| Crystal | Symmetry | Functional | Crystallographic density Dx [g/cm^3] | Energy relative to competing phases [meV atom⁻¹] | Cohesive energy [eV per atom] | DOS at the Fermi level [per eV per atom] |
|---|---|---|---|---|---|---|
| orthorhombic NbPdSi | Pnma | DFT-r2SCAN | 8.36 | -19 | 5.78 | 0.55 |